DFT results

Within rev-vdW-DF2, the reaction HCHO* → CH2* + O* on Ir(111) precovered with 2.5 Me-amd per nm² (1.61 nm² cell, Me-amd: N,N'-dimethylacetamidinate) (remark: not checked against measurements) is found to have an energy of reaction with all species adsorbed separately of -0.04 eV.
Within optB88-vdW//rev-vdW-DF2, the reaction Ni(dmap)2* → Ni(CH3N(CH3)CH2C(CH3)O)(dmap)* + H* on Al-terminated Ni2Al3(10-11) (dmap: 1-dimethylamino-2-propoxide) (remark: this method puts whole depositions too far uphill; a bond is so stretched that an adsorbate may be little more than its pieces) is found to have an energy of reaction with all species adsorbed separately of 0.17 eV.
Within ωB97M-V//r2SCAN+rVV10, the reaction O-H* + O-SiH2(NEt2)* → (O)2SiH2* + HNEt2 (later ligand exchange; following O-H* + SiH2(NEt2)2 → O-SiH2(NEt2)* + HNEt2; the grafted Si is bonded to one O of the surface) on OH-terminated α-Al2O3(0001) with a bridging-OH coverage of 15.3 per nm² (lateral cell area of 1.37 nm²) (remark: not checked against measurements) is found to have an energy change of reaction to the separated products at the most favorable site identified of 0.48 eV.
Within RPBE//rev-vdW-DF2, the HCOOH* → COOH* + H* step on an Ru(0001) slab with 3.1 Me-amd per nm² already adsorbed (1.59 nm² cell, Me-amd: N,N'-dimethylacetamidinate) (remark: not checked against measurements) is found to have an energy of reaction with all species adsorbed separately of -0.32 eV.
Within r2SCAN+rVV10//rev-vdW-DF2, H transfer to the surface (Si3H8* → SiH3SiHSiH3* + H*) on the Si-terminated (112) slab of tetragonal MoSi2 with a preadsorbed I layer of 5.6 atoms nm⁻² (lateral cell area: 1.24 nm²) (remark: not checked against measurements; the surface itself rearranges; the layer rearranges into a higher form than its reference, and a lower one may exist; the search may have missed a lower arrangement of the layer) is found to have an energy of reaction with all species adsorbed separately of -0.14 eV.
Within RPBE//r2SCAN+rVV10, the reaction F* + BF2* → BF3 (ligand's removal by a reducing agent's fragment; following BF3 → BF2* + F*; the grafted B is bonded to three Ta of the surface) on bare Ta(110) (1.23 nm² cell) (remark: not checked against measurements) is found to have an energy change of reaction, final state = separated products of 0.61 eV, a reaction energy with products still adsorbed of 0.52 eV and a product desorption energy of 0.09 eV.
the reaction Zr(N(CH3)2)3(Cp)* → Zr(N(CH3)2)3* + (Cp)* on Si-terminated ZrSi2(021) (axes c < a < b) was studied in r2SCAN+rVV10//rev-vdW-DF2 (remark: this method puts whole depositions too far uphill), where its energy of reaction with all species adsorbed separately equals -0.66 eV.
The reaction N-SiHCl2* + NH2 → N-SiCl2(NH2)* + H (ligand's substitution by a radical; following N-H* + SiHCl3 → N-SiHCl2* + HCl; the grafted Si is bonded to one NH of the surface) on NH2/NH-terminated β-Si3N4(0001) (6.0 NH2 nm⁻², 6.0 NH nm⁻²) (lateral cell area of 1.50 nm²) was studied in RPBE//r2SCAN+rVV10 (remark: not checked against measurements), where its energy of the separated products relative to the separated reactants equals -0.45 eV.
Within rev-vdW-DF2, the reaction AlH2* + CuCl* → AlH2Cl* + Cu* on Al/Cu-terminated η2-CuAl(001) (axes b < c < a) (remark: this method puts whole depositions too far uphill) is found to have an energy of reaction with all species adsorbed separately of 0.20 eV.
Within RPBE//rev-vdW-DF2, the reaction Rh(CH2CHCH2)* → Rh* + CH2CHCH2* on Al/Rh-terminated RhAl(110) precovered with 3.0 I per nm² (1.01 nm² cell) (remark: this method puts whole depositions too far uphill) is found to have an energy of reaction with all species adsorbed separately of 0.26 eV.
Within HSE06-D3(BJ)//r2SCAN+rVV10 with a ωB97M-V cluster correction, the reaction O-H* + O-Sn(OH)3* → (O)2Sn(OH)2* + H2O (condensation; following O-H* + SnCl4 → O-SnCl3* + HCl and then O-SnCl3* + H2O → O-SnCl2(OH)* + HCl and then O-SnCl2(OH)* + H2O → O-SnCl(OH)2* + HCl and then O-SnCl(OH)2* + H2O → O-Sn(OH)3* + HCl; the grafted Sn is bonded to one O and one OH of the surface) on a-SiO2 (4.1 OH/nm²) (lateral cell size 1.45 nm²) (remark: not checked against measurements; one patch of a glass that a learned potential made) is found to have an energy of reaction including desorption of the gaseous product of 0.51 eV, a ΔE_rxn to the adsorbed products, prior to product desorption of -0.32 eV and a gaseous product desorption energy of 0.83 eV.
The reaction Ge-Ge + HCl → Ge-Cl + H-Ge of one molecule with one Ge-Ge bond in non-crystalline GeSe (single Ge–Ge bond (2.58 Å) chosen for a low TS energy, attacked Ge with 3 Se and 1 Ge neighbours, leaving Ge with 1 Se and 2 Ge neighbours at angles of 93° and 97° to the bond) was studied in rev-vdW-DF2 on r2SCAN+rVV10 geometries (remark: the same calculation in r2SCAN+rVV10 missed its lab check on reaction energies; a learned potential made the glass; the attacked bond doesn't fully break), where its overall reaction energy from the free gas molecule and guest-free glass to the product (negative if downhill) equals 0.44 eV.
Within r2SCAN+rVV10//rev-vdW-DF2, the reaction MoNF5* + H* → MoNF4* + HF* on Mo/N-terminated β-Mo2N(001) (remark: this method puts whole depositions too far uphill; may include the slab's own magnetism) is found to have an energy of reaction with all species adsorbed separately of 0.24 eV.
The reaction O-H* + O-AlMe2* → (O)2AlMe* + CH4 (later ligand exchange; following O-H* + AlMe3 → O-AlMe2* + CH4; the grafted Al is bonded to two O and one OH of the surface) on hydroxylated m-HfO2(001) with 7.6 bridging OH per nm² (lateral cell size 1.06 nm²) was studied in rev-vdW-DF2//r2SCAN+rVV10 (remark: not checked against measurements; other bonds change too), where its energy of reaction including desorption of the gaseous product equals -0.95 eV, its ΔE_rxn to the adsorbed products, prior to product desorption equals -1.15 eV and its gaseous product desorption energy equals 0.21 eV.
Within RPBE//rev-vdW-DF2, the reaction AlH(N(CH3)3)* → Al(N(CH3)3)* + H* on Al/Ru-terminated RuAl(110) (remark: this method puts whole depositions too far uphill) is found to have an energy of reaction with all species adsorbed separately of 0.02 eV.
Within HSE06-D3(BJ)//r2SCAN+rVV10 with a ωB97M-V cluster correction, the etch step (*O)(*Si)(*SiF)SiF + F(g) → (*O)(*SiF)SiF2 + *Si• (F• breaking the Si-Si back bond; O inserted in one of its back bonds) on Si(100)-(2×1), with one F on each dimer atom (1.18 nm² cell) (remark: not checked against measurements; its electronic state is in doubt) is found to have a reaction energy ΔEr from the isolated reactants to the product of -4.35 eV.